Computed values

[RPBE//rev-vdW-DF2] reaction Mo(CH2CHCH2)Cp(CO)2* → MoCp(CO)2* + CH2CHCH2* on Mo(321) precovered with 6.6 CO per nm², in-plane cell area 1.67 nm² (remark: the barrier may be far too high, as the path may not begin at the reactant's lowest pose; the clean surface was searched harder than the layer; the saddle is mainly another motion than the bond's breaking; the clean surface's value is doubtful; it binds differently on the clean surface): ΔΔE_TS (covered − clean, each vs. gas phase) = 1.63 eV